DFT results

Crystal  System  Theory  Result
gas-phase protolysis TaH2Cp2Cl + HCl → TaHCp2Cl2 + H2  -  ωB97X-D3(BJ)  Ta-Cl bond length in the first product (bond formed by the reaction) 2.49 Å; Mayer bond order (MBO) of the newly formed Ta–Cl bond in the first product 0.87; first product's Hirshfeld charge on tantalum 0.43 e; newly formed H–H bond length in the second product 0.76 Å; Mayer bond order of the newly formed hydrogen–hydrogen bond in the second product 1.00
reactant adduct in the vapor-phase protolysis step Ta(CH3)3Cl2 + HBr → Ta(CH3)3BrCl + HCl  singlet state  ωB97X-D3(BJ)  interatomic distance R(Ta-Cl) for the bond cleaved during the reaction 2.35 Å; MBO of the Ta–Cl bond that breaks in the reaction 1.04; interatomic distance R(H-Br) for the bond cleaved during the reaction 1.43 Å; MBO of the H–Br bond that breaks in the reaction 0.95; Ta–Br distance (bond formed in the reaction) 4.14 Å; MBO(Ta–Br) for the bond formed during the reaction 0.06